Simulation summary

| formula | system | functional | remark | result |
|---|---|---|---|---|
| SiH2F2* dissociation into SiHF2* and H* on the Si-terminated C49-TiSi2(021) surface (a < c < b) | - | rev-vdW-DF2 | this method missed its lab check | activation barrier from the adsorbed reactant 0.08 eV; energy of the transition state relative to the gas-phase reactant -0.14 eV |
| decomposition of chemisorbed or physisorbed Rh(C2H5)(CO)2 to surface-bound Rh(C2H4)(CO)2 and H on Al/Rh-terminated RhAl(110) | - | r2SCAN+rVV10//rev-vdW-DF2 | the same calculation in rev-vdW-DF2 missed its lab check; the barrier may be too low, as DFT didn't follow the whole path | activation barrier from the adsorbed reactant 0.33 eV |
| cyclo[CH(SiCl3)CHCHCHCH]* ⟶ cyclo[CH(SiCl2)CHCHCHCH]* + Cl* on Mo3Si(110) with Si termination | - | RPBE//rev-vdW-DF2 | DFT didn't follow the whole path; the reactant is unbound in this method, so this means little | activation barrier from the adsorbed reactant 0.56 eV |
| bond scission in Si3H8* giving SiH3SiH2* and SiH3* on the Si-terminated (111) facet of CoSi2 bearing 16.1 Si adatoms per nm² | periodic surface cell of 1.12 square nanometres | RPBE//rev-vdW-DF2 | the reactant is unbound in this method, so this means little | activation barrier from the adsorbed reactant 1.15 eV |
| Ru–H bond scission of RuH* to Ru* + H* over Ru(0001) | - | optB88-vdW//rev-vdW-DF2 | the same calculation in rev-vdW-DF2 missed its lab check | activation barrier from the adsorbed reactant 0.16 eV |
| CH3CH2CH2C(ads) → CH3CH2CHC(ads) + H(ads) on Al-terminated θ-phase CuAl2(001) | - | r2SCAN+rVV10//rev-vdW-DF2 | the same calculation in rev-vdW-DF2 missed its lab check; the surface itself rearranges | activation barrier from the adsorbed reactant 1.25 eV |
| the reaction SiBr3N(CH3)2* → N(CH3)2* + SiBr3* on Si-terminated NbSi2(10-12) | - | rev-vdW-DF2 | this method missed its lab check | activation barrier from the adsorbed reactant 1.01 eV; energy of the transition state relative to the gas-phase reactant 0.23 eV |
| dissociation of adsorbed C6H6 into adsorbed cyclo[CCHCHCHCHCH] and adsorbed H on Mo(110) | - | rev-vdW-DF2 | this method missed its lab check | activation barrier from the adsorbed reactant 0.86 eV; energy of the transition state relative to the gas-phase reactant -1.65 eV |
| surface reaction Mo(NH2)Br4(ads) → Mo(HBr)(NH)Br3(ads) on Mo/N-terminated β-Mo2N(001) | - | rev-vdW-DF2 | this method missed its lab check | activation barrier from the adsorbed reactant 1.69 eV |
| loss of one O atom from adsorbed N2O to the Co(0001) surface, leaving N2* and O* | - | r2SCAN+rVV10//rev-vdW-DF2 | the same calculation in rev-vdW-DF2 missed its lab check; the top lies below the separated reactants or products | activation barrier from the adsorbed reactant -0.04 eV; energy of the transition state relative to the gas-phase reactant -0.97 eV |
| the reaction CH2OH* → HCHO* + H* on N/Ti-terminated TiN(100) | - | r2SCAN+rVV10//rev-vdW-DF2 | the same calculation in rev-vdW-DF2 missed its lab check | activation barrier from the adsorbed reactant 0.65 eV |
| Al(N(CH3)2)Br2* → AlBr2* + N(CH3)2* on the Al-terminated Al3Ti(110) surface | - | RPBE//rev-vdW-DF2 | - | activation barrier from the adsorbed reactant 0.81 eV; energy of the transition state relative to the gas-phase reactant -0.51 eV |